r2SCAN run on Ag3RbTe2 (P-3m1), neutral tellurium on the silver site, 36-atom cell finished: calculated largest energy gap near the Fermi level = 1.717 eV, calculated energy separation between the highest filled and lowest empty states = 0.000 eV